Computed values

Formula  Space group  Method  Remark  Result
CrTa2V3  R-3m, no. 166  r²SCAN  metallic, and in good metals electrons carry most of the heat  B/G ratio 2.62; longitudinal wave speed cL 5.62 km/s; shear wave velocity 2.83 km/s; mean acoustic wave velocity 3.17 km/s; Debye temperature (ΘD) 386 K; minimum lattice thermal conductivity 1.0 W m⁻¹ K⁻¹
C18H18CuN8O16  P-1, no. 2  r²SCAN+rVV10  -  hole effective mass at 9° from [11−1] 2.6 m0; hole effective mass at 27 degrees from the direction perpendicular to the bc plane 11 m0; hole effective mass at 8° from [011] 29 m0
AlH5  P2/m  r²SCAN+rVV10  -  electron band mass 0.41 m0
AuEuTe3Y  Cmcm, no. 63  r²SCAN+rVV10  -  ⟨V_Bader⟩(Eu) 21.9 Å3; ⟨V_Bader⟩(Y) 16.1 Å3; ⟨V_Bader⟩(Au) 25.4 Å3; ⟨V_Bader⟩(Te) 37.7 Å3
C18H16N4Pt  C2/c, no. 15  r²SCAN+rVV10  -  ΔE_hull 189 meV/atom; cohesion energy 5.16 eV per atom; crystallographic density Dx 2.13 g/cm³; formation enthalpy with spin-orbit coupling 0.006 eV per atom
Au2In4Pd3  C2/m, no. 12  r²SCAN  -  Pd 4d electron count per atom (filled states) 9.4; centre of gravity of the occupied Pd 4d states with respect to the Fermi energy -3.16 eV; Au 5d electron count per atom (filled states) 9.6; centre of gravity of the occupied Au 5d states with respect to the Fermi energy -4.91 eV; In 5s electron count per atom (filled states) 1.2; centre of gravity of the occupied In 5s states with respect to the Fermi energy -5.86 eV
BaBiLaO6Sr  P-1, no. 2  r²SCAN  -  mean atomic volume 16.5 Å³ per atom
Al6OZr10  P-31m, no. 162  r²SCAN  -  mean atomic volume 19.4 Å³ per atom
Cl4KSb  C2/c, no. 15  r²SCAN+rVV10  -  K 3p electron count per atom (filled states) 6.0; VBM-referenced center of mass of the occupied K 3p partial DOS -11.88 eV; Sb 5s electron count per atom (filled states) 1.9; VBM-referenced center of mass of the occupied Sb 5s partial DOS -7.29 eV; Sb 5p electron count per atom (filled states) 2.1; Cl 3p electron count per atom (filled states) 5.5
As3La2NiRh4  P-4m2, no. 115  r²SCAN  -  minimum Rh–As interatomic distance 2.43 angstrom; minimum Ni–Rh interatomic distance 2.45 angstrom; minimum La–Ni interatomic distance 3.22 angstrom
C18H12  P2_1/c, no. 14  r²SCAN+rVV10  -  splitting of the top two valence bands 0.02 eV
AuLaSTe  R-3m, no. 166  r²SCAN+rVV10  -  shear modulus 11.7 GPa; elastic modulus 32.3 GPa; Poisson's coefficient ν 0.38; crystallographic density Dx 7.28 g/cm³; B 38.4 GPa; universal anisotropy index (5G_V/GR + KV/KR − 6) 3.3
Br6CeCsNa  P-31c, no. 163  r²SCAN+rVV10  -  mean atomic volume 40.9 Å³ per atom
InTa2Te4  Imm2, no. 44  r²SCAN+rVV10  -  optical dielectric constant (real part, 633 nm) 15; optical dielectric constant (imaginary part, 633 nm) 9.0
Br2HfS2  P-1, no. 2  r²SCAN+rVV10 shifted to the HSE06 gap  -  refractive index extrapolated to infinite wavelength 2.26; high-frequency dielectric constant ε∞ 5.11; optical constant n at 589 nm 2.37; long-wavelength Δn 0.089; 589 nm birefringence 0.098; photon energy hν at the 1 per micron onset of direct absorption 2.63 eV
O9P2Ti2  P-1, no. 2  r²SCAN  -  stiffness coefficient c24 10.7 GPa; stiffness coefficient c25 5.9 GPa; stiffness coefficient c26 21.4 GPa; stiffness coefficient c34 9.3 GPa; stiffness coefficient c35 37.5 GPa; stiffness coefficient c36 8.7 GPa
Ca2Pt3RuSi4  P-4m2, no. 115  r²SCAN  -  (ρλ)_max (worst transport axis) 28.8 ×10⁻¹⁶ Ω m²
Mo6Nb5Zr  Immm, no. 71  r²SCAN  -  Zr 4d electron count per atom (filled states) 3.1; centre of gravity of the occupied Zr 4d states with respect to the Fermi energy -1.81 eV; Nb 4d electron count per atom (filled states) 4.1; centre of gravity of the occupied Nb 4d states with respect to the Fermi energy -2.03 eV; Mo 4d electron count per atom (filled states) 5.3; centre of gravity of the occupied Mo 4d states with respect to the Fermi energy -1.88 eV
FeNNi  P4/mmm, no. 123  r²SCAN  metallic, and in good metals electrons carry most of the heat  B/G ratio 2.15; longitudinal wave speed cL 6.65 km/s; shear wave velocity 3.56 km/s; mean acoustic wave velocity 3.98 km/s; Debye temperature (ΘD) 555 K; minimum lattice thermal conductivity 1.7 W m⁻¹ K⁻¹
NPt2Ta3  P4_132, no. 213  r²SCAN  -  lightness (L*) 77; a* 3; CIELAB b* (+ yellow, − blue) 0.00; CIE 1976 a,b chroma 3
La2Rh5Cu2Sb  P4/mbm  r²SCAN  -  (ρλ)_max (worst transport axis) 22.2 ×10⁻¹⁶ Ω m²
BiSe3Te  P2_1/m, no. 11  HSE06  -  computed Eg^SOC 0.00 eV
Al6AuLa  P4/mmm, no. 123  r²SCAN  -  mean atomic volume 20.1 Å³ per atom
LaSSe  I4/mmm, no. 139  r²SCAN  -  density of states at the Fermi level 0.17 per eV per atom
Ti7Zn3  C2/m, no. 12  r²SCAN  metallic, and in good metals electrons carry most of the heat  B/G ratio 1.99; longitudinal wave speed cL 5.62 km/s; shear wave velocity 3.08 km/s; mean acoustic wave velocity 3.44 km/s; Debye temperature (ΘD) 405 K; minimum lattice thermal conductivity 1.0 W m⁻¹ K⁻¹
Mg2Ni2Y  I4/mmm, no. 139  r²SCAN  -  reflectivity at 450 nm 62 %; reflectivity at 550 nm 61 %; reflectivity at 633 nm 63 %; reflectivity at 650 nm 64 %
thermessaite (AlF3K2O4S)  -  r²SCAN  -  B/G ratio 1.80; longitudinal wave speed cL 4.83 km/s; shear wave velocity 2.73 km/s; mean acoustic wave velocity 3.04 km/s; Debye temperature (ΘD) 375 K; minimum lattice thermal conductivity 0.98 W m⁻¹ K⁻¹
r-BS  R-3m  r²SCAN+rVV10  -  ⟨V_Bader⟩(B) 5.1 Å3; ⟨V_Bader⟩(S) 22.4 Å3
Fe2NbNi  P4/mmm, no. 123  r²SCAN  -  Vzz at the Ni nucleus -1.44 ×10²¹ V/m²; ηQ(Ni) 0.00; unsigned quadrupole coupling constant (QCC) of Ni 5.64 MHz; highest Ni NQR frequency 2.82 MHz
BiCeH2Ni  P6_3/mmc, no. 194  r²SCAN  -  unsigned quadrupole coupling constant (QCC) of Bi 220 MHz; highest Bi NQR frequency 36.7 MHz; Vzz at the H nucleus 0.62 ×10²¹ V/m²; ηQ(H) 0.00; unsigned quadrupole coupling constant (QCC) of H 0.043 MHz; highest H NQR frequency 0.032 MHz
Cs3U3NpS8  R-3m  r²SCAN+rVV10  -  ⟨V_Bader⟩(Cs) 37.3 Å3; ⟨V_Bader⟩(U) 21.1 Å3; ⟨V_Bader⟩(Np) 21.0 Å3; ⟨V_Bader⟩(S) 32.5 Å3
AgAl2LaSi  Imm2, no. 44  r²SCAN  -  minimum Al–Si interatomic distance 2.46 angstrom; minimum Ag–Al interatomic distance 2.59 angstrom; minimum La–Si interatomic distance 3.25 angstrom